First-principles data

rhombohedral cadmium tin mercury selenide (Cd3SnHgSe5) (space group R3m, No. 160) was studied in WC, where its density of states within about 0.2 eV of the Fermi level equals 0.162 states/eV per atom.